Calculated properties

Calculations on the Mössbauer hyperfine parameters of 99Ru in Ta₅Ru₆Cu (Immm, no. 71) with r²SCAN yield a ⟨δ⟩ relative to Ru metal of -0.10 mm/s. With r²SCAN, we obtain for the 99Ru Mössbauer spectrum of Ru3Pt5 (P4/mmm) a ⟨δ⟩ relative to Ru metal of -0.27 mm/s.